| Compound | Symmetry | System | Method | Result |
|---|---|---|---|---|
| Hg4Se3Te | R3m | +2% biaxial strain in the (0001) plane | DFT (PBEsol) | volume per atom 31.1 Å³ per atom |
| ZnAl₄P₄S | R3m | - | DFT (PBEsol) | E_form -0.63 eV per atom |
| wurtzite-stannite MgCu₂SiSe₄ | - | +4.5% biaxial strain in (010), no Poisson relaxation | DFT (r2SCAN) | energy relative to the unstrained structure 38.01 meV/atom; direction-averaged in-plane stress σip (positive for tension) 5.652 GPa |
| Mg₂CoSn intermetallic | P6₃/mmc | (0001) biaxial strain, ε = +1% | DFT (r2SCAN) | lattice parameter a 4.434 Å; c lattice constant 8.582 Å; ρ_calc 5.143 g/cm3; mean nearest-neighbour distance 2.678 Å; shortest Mg nearest-neighbour distance 2.797 Å; longest Mg–X distance (X = first-shell neighbor) 2.988 Å |